r²SCAN on r²SCAN+rVV10 geometries predicts that a surface Ta atom (bonded to 5 N, and to F of the adsorbate; 0.5 Å below the adsorbate-free surface's top heavy atom; one of 2 alike) beside reacted CF2 (split into C (on N and Ta) and 2 × F (on Ta)) on TaN(100) (cubic, clean, distorted) (surface concentration Γ = 0.65 nm⁻²) (remark: the thin slab distorts; the surface is metastable, as it has a lower form; other products may be lower) has an initial-state Bader charge of Ta (no core hole) of 2.20 e, a Q_Bader of Ta (final state, incl. core-hole charge) of 1.70 e and a full span of initial-state Ta 4f7/2 XPS shifts within the set of like atoms (highest − lowest) of 0.05 eV.

r²SCAN on r²SCAN+rVV10 geometries predicts that a Ta atom (bonded to 5 Cl, and to N of the surface) of intact adsorbed TaCl5 on Si(100)-(2×1):H,NH2 with one of each on every dimer and all NH2 along the same edge of the row (surface concentration Γ = 0.85 nm⁻²) (remark: less sure, as electrons probably drifted into a level that the hole pulls down) has a Q_Bader of Ta (final state, incl. core-hole charge) of 2.18 e and an increase in the adsorbate's Bader electron population with the core hole (an overestimate of the charge transfer) of 0.62.